Computed values

We ran r²SCAN on HSE06 geometries on the (O_N + V_B) complex in cubic BN (charge -1, spin 1/2, about Cs symmetry, nucleus: B with 4 N at 1.52 to 1.59 Å, 1.52 Å from the atom with the most spin, mean of 2 alike) and found that its quadrupole coupling eQVzz/h of ¹¹B is -0.54 MHz and its net spin on the atom (in its Voronoi cell) is -0.006 electrons.